Simulation summary

## ZrFe5Ge (P63/mmc)
r2SCAN meta-GGA results
ΔEf: 0.07 eV per atom

## SnWO3 (R3m)
r²SCAN+rVV10 results
ΔEf: -1.75 eV per atom

## NbO(SeO3)F (Pca21)
r²SCAN+rVV10 results
ΔEf: -2.11 eV per atom

## BeAlON (P63mc)
r2SCAN meta-GGA results
ΔEf: -2.16 eV per atom

## Mg3VO4 (Cmmm)
r2SCAN meta-GGA results
ΔEf: -2.78 eV per atom

## MgZrWN4 (P4122), no spin
r2SCAN meta-GGA results
ΔEf: -1.10 eV per atom

## Ni3ZrO5 (P-1)
r²SCAN+U results
ΔEf: -2.05 eV per atom

## NaCd2AuS4 (Cmmm)
r²SCANh results
ΔEf: -0.60 eV per atom